Simulation summary

a-SiO₂ (4.1 OH/nm²), C atom (in C6H16NSi; bonded to 3 H and C; one of 4 alike) of reacted SiH3(NiPr2) (split into C6H16NSi (on O) and H (on Si)), adsorbed at a surface density of 0.69 × 10¹⁴ per cm²; r2SCAN+rVV10 (remark: one small patch, and a learned potential made the glass; the surface is metastable, as it has a lower form; other products may be lower); bond distance R(C–H) 1.09 angstrom; bond length d(C-C) 1.53 angstrom; Δz above the uppermost heavy atom of the adsorbate-free surface -0.4 angstrom